Simulation summary

Q: What does HSE06 give for a nearest-neighbor Cd_Ga–In_Ga pair in GaN (charge 0, spin 1/2, about Cs symmetry, nucleus: Ga with 4 N at 1.93 to 1.95 Å, 1.94 Å from the atom with the most spin)?
A: The C_Q(⁶⁹Ga) is 12.2 MHz, the quadrupole asymmetry parameter is 0.12, the Voronoi atomic spin population ρ is -0.008 electrons, the site-projected net spin of s character (PAW sphere) is -0.004 electrons, the PAW-sphere p spin population of the atom is -0.009 electrons and the integrated d spin density inside the atomic PAW sphere is 0.005 electrons.